Calculated properties

At the r²SCAN level, silver lead gallium fluoride (Ag₂PbGaF₈) (space group P2/m) shows an electron density of states mass of 17 m_e, an effective density of conduction states at 300 K of 1.7e+21 per cm³, a distance to the next conduction band of its spin of 2.93 eV, a hole mass of 18 m_e, a hole density of states mass of 13 m_e and an effective density of valence states at 300 K of 1.2e+21 per cm³.